Simulation summary

formula, symmetry, case, method, remark, result, experiment
Al2NP, P3m1, -, DFT-LDA, doubtful, G_VRH 42.41 GPa; Young's modulus (Voigt–Reuss–Hill average) 113.6 GPa; elastic stiffness constant C11 159.7 GPa; elastic stiffness constant C12 105.1 GPa; elastic stiffness constant C13 75.47 GPa; elastic stiffness constant C33 235.6 GPa, -
WSe3, P4/mbm, -0.75% isotropic strain within the (001) plane, PBE+D3(BJ), -, cell length a 11.72 Å; c lattice constant 3.863 Å; D_calc 5.270 g/cc; average nearest-neighbor distance ⟨dNN⟩ 2.310 Å; shortest Se–neighbor distance in the first coordination shell 2.267 Å; distance from Se to its farthest first-shell neighbor 2.437 Å, -
NbTi3O8, C222, -1% isotropic strain within the (001) plane, DFT (PBE), -, cell length a 5.411 Å; b lattice parameter 9.627 Å; c lattice constant 5.528 Å; D_calc 4.204 g/cc; average nearest-neighbor distance ⟨dNN⟩ 1.966 Å; shortest O–neighbor distance in the first coordination shell 1.944 Å, -
Ga4Al2PAs5, Cm, -, GFN1-xTB (tight binding), -, volume per atom 23.0 Å³ per atom, -
trigonal Te, P3_121, -, DFT-LDA, -, compression modulus 41 GPa, "bulk modulus = 23 GPa (298 K, isothermal)"
SrAl2HfO6, Imm2, +1.6% isotropic strain within the (001) plane, DFT (r2SCAN), -, directionally averaged hole effective mass (harmonic mean) 1.270 m₀, -
Si3GeSn2, Imm2, uniaxial strain ε = -1.5% along [010], DFT (PBEsol), -, DOS within ~0.2 eV of EF 0.073 states/eV per atom; strain energy per atom 1.816 meV/atom; σ_uniaxial (tensile > 0) -1.584 GPa, -
MgCd3S4, Pm, in the unit cell of MgZn3S4, vdW-DF-C09, -, "calculated direct gap Eg,dir 1.873 eV", -